Simulation summary

RPBE//rev-vdW-DF2 predicts that the reaction Ti(CH3)2Cp2* + H* → Ti(CH3)Cp2* + CH4* on N/Ti-terminated TiN(100) (remark: this method puts whole depositions too far uphill) has a reaction energy with each species adsorbed separately of -0.46 eV. r²SCAN+rVV10 predicts that an isolated aluminum atom adsorbed on pristine monoclinic HfO₂(1̄11) (remark: this method missed its lab check on barriers) has a lowest hopping diffusion barrier of 0.937 eV and a hopping diffusion barrier along the second easiest direction of 1.142 eV. rev-vdW-DF2 gives the band of the bend of OH bonded to Hf and Si (one mode per cell) at the reacting site after the step O-HfCl3* + Me2NNH2 → O-HfCl2(NHNMe2)* + HCl (earlier: HfCl4 binds at O-H and loses Cl as HCl) on α-cristobalite SiO2(101) with 4.9 single silanols per nm² (1.6 nm² cell) (remark: such values missed their lab check in r2SCAN+rVV10; the product may have lower forms) a harmonic vibrational frequency of 1001 1/cm. LAK on r²SCAN geometries predicts that a Zn atom (bonded to 4 O; 3.66 Å from the defect) at interstitial H (charge +1; as a hydroxyl; nearest metals Ga at 2.5 Å, Zn at 2.5 Å, Zn at 2.6 Å, In at 2.8 Å and Ga at 3.0 Å) in amorphous In-Ga-Zn oxide (In:Ga:Zn = 1:2:1) (remark: such values missed their lab check; a learned potential made the glass) has a ⁶⁷Zn NMR quadrupolar coupling parameter C_Q of 11.9 MHz.